DFT results

PET-OMAD-S (machine-learned potential) predicts that SrPb$_{3}$ (Pm-3m, cubic) ((111)-plane biaxial strain: +2%) has an energy relative to the unstrained structure of 5.098 meV atom⁻¹ and a mean in-plane stress (negative in compression) of 1.277 GPa.

GFN1-xTB (tight binding) gives willemite-II Si3N4 (I-43d) (-1.2% uniaxial strain along [111]) an energy relative to the unstrained structure of 1.543 meV atom⁻¹ and a stress along the uniaxial loading direction (positive for tension) of -3.970 GPa.